First-principles data

* cubic Po in Pm3̄m, (311) facet, 8.0 Å thick film: r2SCAN+D3(BJ) work function 4.29 eV
* La2ScInO6 in P21/c, (010) surface, 8.5 Å film: GGA-PBEsol electron affinity 2.99 eV
* ScGe2 in Cmcm, (001) surface, 5.7 Å film: GGA-PBEsol work function 4.08 eV
* tetragonal Sc₂HfGe₂ in P4/mbm, (100) facet, 7.1 Å thick film: r2SCAN+SOC work function 3.63 eV